Calculated properties

RPBE//rev-vdW-DF2 predicts that the Langmuir–Hinshelwood step N₂H₄* + F* → NH₂NH* + HF* on the (110) surface of Mo precovered with 10.7 F per nm² (1.12 nm² surface supercell) (remark: the layer has a lower arrangement that the search missed; the layer rearranges into a higher form than its reference, and a lower one may exist) has an energy of the transition state less that on the clean surface, both relative to the gas of 0.44 eV.